DD-PBE0 run on hydrogen interstitial (H_i) in a-In-Ga-Zn-O with In:Ga:Zn = 2:1:1, site-averaged value (remark: a learned potential made the glass; not checked against measurements; some of its traps are shallow in r2SCAN, and may ionise in a larger cell) finished: energy of a hydroxyl group with two neighbouring trapped electrons, referenced to the hydride (net charge -1) = -0.46 eV
LAK on r²SCAN geometries run on In-Ga-Zn oxide (amorphous, 1:3:6 metal atomic ratio), Ga atom (bonded to 4 O; 3.34 Å from the defect) at interstitial H (charge -1; as H on metal; nearest metals Ga at 1.6 Å, Ga at 2.3 Å, Zn at 2.6 Å, Zn at 3.1 Å and Zn at 3.3 Å) (remark: such values missed their lab check; a learned potential made the glass; usually not the lowest form at this charge) finished: quadrupole interaction constant C_Q of the ⁷¹Ga nucleus = 23.0 MHz
harmonic transition-state theory on RPBE//rev-vdW-DF2 run on reaction Mo(acac)* + O* → Mo(CH3C(O)CC(CH3)O)* + OH* on Mo(110), acac: acetylacetonate (remark: the barrier may be far too high, as the path may not begin at the reactant's lowest pose) finished: log10 of the forward rate constant in site⁻¹ s⁻¹ at 200 °C and unit coverages = -6.5, log10 of the forward rate constant in site⁻¹ s⁻¹ at 300 °C and unit coverages = -3.1, log10 of the forward rate constant in site⁻¹ s⁻¹ at 400 °C and unit coverages = -0.7, log10 of the backward rate constant in site⁻¹ s⁻¹ at 300 °C and unit coverages = 2.5
DFT-r2SCAN run on interstitial F solute at the [001] Σ5 (310) symmetric tilt grain boundary in L1₂-structured Al3Sc, solute in its most stable interstitial site, area per solute 1.06 nm² (remark: not checked against measurements) finished: segregation energy, E_seg, with the solute at an interstitial site in bulk Al3Sc as reference (negative for attraction) = -1.47 eV
DFT-r2SCAN run on alpha-quartz silica, F_i defect, in the lowest-energy configuration along its migration path (remark: a rival form or path lies close; not checked against measurements) finished: relaxation volume in charge state -1 with the Fermi level at the valence band maximum = 22.6 Å³, charge-state -1 relaxation volume, Fermi level pinned to the conduction band edge = 7.7 Å³
r²SCAN+rVV10 run on anatase TiO2 with 1 Ba for Ti and 2 F for O in 16 formula units, lowest arrangement found, stress-free, space group P-4m2, the ideal anatase cell's axes a ≤ b (remark: not checked against measurements) finished: a = 3.776 angstrom, cell parameter along the b axis = 3.776 angstrom, c-axis lattice constant = 10.151 angstrom, cell volume divided by the number of formula units = 36.19 Å³
transition-state theory on ωB97M-V//r²SCAN+rVV10 run on amorphous HfO2 surface with an OH density of 6.7 nm⁻², reaction SiMe3(OMe) → SiMe3* + OMe* (with further changes of bonds; SiMe3(OMe) = methoxytrimethylsilane), 1.19 nm² supercell, gas pressure 10 Pa (remark: r2SCAN+rVV10 missed its lab check on sticking probabilities; a lower path may exist; one patch of a glass that a learned potential made; with estimated vibrations) finished: log10 of the rate constant from the adsorbed state in s⁻¹ at 250 °C = -2.2
PBE0-D3(BJ)//ωB97X-D3(BJ) run on electron-impact fragmentation of WO2Br gas into the cation WO2⁺ and the atomic anion Br⁻ (remark: not checked against measurements) finished: minimum energy thermochemically required for the reaction at 0 K = 9.72 eV
PBEsol ΔSCF on r²SCAN+rVV10 geometries run on Ir(111), with a quarter layer of O in fcc hollows (2×2), C atom (bonded to H, 2 C and Pt; one of 3 alike) of intact adsorbed Pt(MeCp)Me3, coverage 0.98 per nm² (remark: its lab check passed, but had no case like this) finished: BE(C 1s) relative to the Fermi edge with single-line experimental calibration = 284.54 eV
DFT-r2SCAN run on a-In-W-O (In:W = 14:1) containing an H_i defect, -1 charge state, H–In bond lengths 1.89 Å and 1.94 Å, shortest H···O distance 2.56 Å (remark: a learned potential made the glass; this method's wavenumbers just missed their lab check) finished: highest hydrogen mode frequency, harmonic = 1411 1/cm, Bader charge of H = -0.46 e
DFT-HSE06 run on Ge3≡Ge• dangling bond near the GeO2/Ge(001) interface, 1.5 Å into the Ge from interface 2, total charge +1, reaction: Ge-H + H on an anion → bare Ge + H2 (remark: one path at one site in one model; the end is hardly a minimum; not checked against measurements) finished: barrier height for the reverse reaction = 0.05 eV
DFT-r2SCAN run on zinc-blende indium phosphide (F-43m), V_In defect, ground-state configuration in each charge state finished: relaxation volume in charge state -2 with the Fermi level at the valence band maximum = -17.7 Å³, charge-state -2 relaxation volume, Fermi level pinned to the conduction band edge = -45.1 Å³, rate of change of the formation energy with equibiaxial tensile strain in (001), charge -2, Fermi level at the top of the valence band = 69 meV/%, strain derivative of the defect formation energy for uniaxial stress along [110] (tensile strain positive), charge state -2, E_F at the VBM, minimum over defect orientations = 19 meV/%, maximum strain derivative of the defect formation energy over orientations, uniaxial tension along [110], charge state -2, Fermi level at the VBM = 49 meV/%
DFT-r2SCAN run on tetragonal molybdenum disilicide (MoSi2) (I4/mmm), vacancy-mediated tungsten diffusion, on the Mo sublattice, in a pair with one Mo vacancy (remark: this method missed its lab check; may not be converged with the cell's size; a structure wasn't relaxed in its final electronic state) finished: E_a for diffusion at constant c_v = 6.77 eV
B2GP-PLYP-D3(BJ)//ωB97X-D3(BJ) run on the gas-phase dissociative ionization e⁻ + Cu(O2CH) → Cu + O2CH⁺ (rearranged) + 2 e⁻ (remark: not checked against measurements) finished: minimum energy thermochemically required for the reaction at 0 K = 11.05 eV
r²SCAN-D4/SMD//B3LYP-D4 run on combined attack of HF and H3O⁺ on GeH3-OH with Ge–O bond breaking in aqueous medium, 1 M pre-complexed etchant, +3 explicit H2O, associative route (remark: this method missed its lab check) finished: relative Gibbs energy of the pre-reactive complex (25 °C, separated reactants as zero) = 14.3 kJ mol⁻¹, G(adduct intermediate) − G(separated reactants) at 25 °C = 9.6 kJ mol⁻¹, free energy of the second transition state (Ge–O bond breaking) relative to the isolated reactants at 25 °C = 14.0 kJ mol⁻¹, ΔG_PC relative to isolated reactants (T = 25 °C) = 4.8 kJ mol⁻¹
rev-vdW-DF2 run on solid Zn(C8H17N2)2 (C8H17N2 has SMILES C=C([N-]N(C)C)C(C)(C)C), molecular crystal, space group P-1, 2 formula units per primitive cell finished: volumetric mass density = 1.226 g/cm3
PBE0-D3(BJ) run on gas-phase reaction WF4(OH)2 → WF3(OH)2 + F finished: W-L bond length in the reactant (L = leaving ligand, bound through F) = 1.865 angstrom, total Wiberg-Mayer bond order to the leaving ligand = 0.73, reciprocal of the compliance constant of the bond that breaks = 410 N/m, Bader charge of the leaving ligand in the reactant = -0.64 e, electronic dissociation energy to unrelaxed fragments = 549 kJ mol⁻¹
RPBE//rev-vdW-DF2 run on reaction Ru(acac)2(CO)2* → Ru(acac)2(CO)* + CO* on Ru(0001) precovered with 5.7 NH per nm², 1.59 nm² cell, acac: acetylacetonate finished: difference in gas-referenced transition-state energy between the covered and clean surfaces (covered − clean) = 0.92 eV
r²SCAN on r²SCAN+rVV10 geometries run on organosilicate glass (SiCOH) with two methyl groups to three Si (modelled as Si27C18O45H54), reaction Si-O + NH3 → Si-NH2 + H-O of one molecule with one Si-O bond, at one 1.63 Å bond picked for a low transition state, with the attacked Si bonded to 4 O, and the leaving O to 2 Si at an angle of 126° to the bond (remark: not checked against measurements; the glass is a bond-switching model) finished: reactant complex energy with respect to the isolated molecule and the empty glass = -0.20 eV
r²SCAN with semicore states run on InGaZnO4 quenched into the amorphous state at 3 K ps⁻¹, Zn atom (bonded to 4 O at 1.89 to 2.04 Å), sample 5, generated by quenching, no defect introduced (remark: such values missed their lab check; a learned potential made the glass) finished: ⁶⁷Zn C_Q = 18.6 MHz
DFT-r2SCAN run on Dy-doped wurtzite GaN with Dy on 16.7% of cation sites, fully relaxed, single Ga40Dy8N48 SQS (remark: not checked against measurements) finished: lattice constant a = 3.291 angstrom, c-axis lattice parameter = 5.266 angstrom
B2GP-PLYP-D3(BJ)//ωB97X-D3(BJ) run on the gas-phase dissociative ionization e⁻ + nBuSH → nBu⁺ (rearranged) + SH + 2 e⁻, parent molecule: 1-butanethiol (remark: not checked against measurements) finished: minimum energy thermochemically required for the reaction at 0 K = 10.09 eV
B2GP-PLYP-D3(BJ)//ωB97X-D3(BJ) run on the gas-phase ion-pair formation e⁻ + SiFCl2I → SiCl2I⁺ + F⁻ + e⁻ (remark: not checked against measurements) finished: minimum energy thermochemically required for the reaction at 0 K = 10.58 eV
RPBE on rescaled rev-vdW-DF2 geometries run on O(ads) on the Ta (110) facet, O coverage 1.6 atoms/nm², lowest-energy site (remark: the same calculation in rev-vdW-DF2 missed its lab check on pure metals) finished: adsorption energy of O relative to H2O(g) − H2(g) (negative = exothermic) = -2.37 eV
r²SCAN+rVV10//rev-vdW-DF2 run on reaction Rh(acac)(CO)2* → Rh(CH3C(O)CHC(CH2)O)(CO)2* + H* on Rh(111), acac: acetylacetonate (remark: the same calculation in rev-vdW-DF2 missed its lab check; the slab's lower magnetic state isn't used) finished: intrinsic activation energy of the surface step, from the adsorbed reactant = 0.33 eV, E_TS relative to the gas-phase reactant = -3.62 eV
DFT-HSE06 run on indium-doped wurtzite AlN (16.7% of cation sites) with dopants filling consecutive basal planes in turn, Al40In8N48 supercell, cell relaxed to zero stress, no domain walls (remark: not checked against measurements) finished: elastic stiffness constant C11 = 358 GPa, elastic stiffness constant C12 = 130 GPa, elastic stiffness constant C13 = 108 GPa, elastic stiffness constant C33 = 368 GPa, elastic stiffness constant C44 = 100 GPa
ωB97M-V/C-PCM//B3LYP-D4 run on reaction in which HO2⁻ in water oxidizes the silicon–silicon bond of the Si model cluster SiH2F-SiH3, 3 additional explicit water molecules, 1 M etchant, stepwise oxidation (remark: this method missed its lab check) finished: relative Gibbs energy of the pre-reactive complex (25 °C, separated reactants as zero) = 21.2 kJ mol⁻¹, relative Gibbs energy of intermediate 1 (adduct, 25 °C, separated reactants = 0) = 4.6 kJ mol⁻¹, Gibbs energy of the second transition state relative to the separated reactants (Si-O forms and Si-O breaks, 25 °C) = 8.5 kJ/mol, ΔG(IM2) relative to isolated reactants (adduct, T = 25 °C) = -43.6 kJ mol⁻¹, Gibbs energy of the third transition state relative to the separated reactants (Si-O forms, Si-Si breaks and O-O breaks, 25 °C) = -10.0 kJ/mol, ΔG_PC relative to isolated reactants (T = 25 °C) = -571.5 kJ mol⁻¹
PBEsol ΔSCF on HSE06 geometries run on SiO2 film on the Si(001) substrate in model 2, Si atom (bonded to 1 O at 1.68 Å and 3 Si at 2.36 to 2.39 Å; 1.7 Å from the defect's centre; 2.5 Å into the Si from the interface) at a regular Si-Si bond with added 2 H (charge 0; 1.3 Å into the Si from the interface) in a stack (remark: atoms' shifts narrowly missed their lab check; one small model of the interface; atoms move off their sites; the named bond stays whole, and another breaks; the frozen core made Si's shifts 12% too large in test molecules) finished: ΔBE(Si 2p) vs. the interior mean of defect-free Si = 0.88 eV, Si 2p ΔBE (initial-state part, ref. mean BE inside the Si without the defect) = 0.53 eV, Si 2p final-state shift, referenced to the mean peak position in the interior of the pristine Si = 0.35 eV
DFT-HSE06 run on Cd-doped wurtzite ZnO with Cd on 16.7% of cation sites, fully relaxed, single Zn40Cd8O48 SQS (remark: not checked against measurements) finished: lattice constant a = 3.310 angstrom, c-axis lattice parameter = 5.299 angstrom
DFT-HSE06 run on diamond cubic silicon (Fd-3m), Se_Si defect, ground-state configuration in each charge state finished: triply degenerate eigenvalue of the elastic dipole tensor (q = +2, E_F = E_v, > 0 for dilatation of the crystal) = 3.4 eV
RPBE run on C54-titanium disilicide, B_i defect, in the lowest-energy configuration along its migration path (remark: not checked against measurements) finished: lowest principal value of the force dipole tensor (positive when it dilates the crystal) = 1.1 eV, median of the three elastic dipole tensor eigenvalues (positive when the crystal tends to expand) = 5.4 eV, highest principal component of the elastic dipole tensor, P_max (positive for expansion of the host) = 6.3 eV
r²SCAN+rVV10 run on tetragonal (P42/nmc) Hf0.5Zr0.5O2 co-doped with Y on 3.12% and Gd on 3.12% of the cation sites, with compensating vacancies on 1.56% of the O sites, fully relaxed, single Hf15Zr15YGdO63 SQS finished: ECN of Gd = 7.9, mean bond length around Gd = 2.347 angstrom, ECN of O = 3.4, mean bond length around O = 2.159 angstrom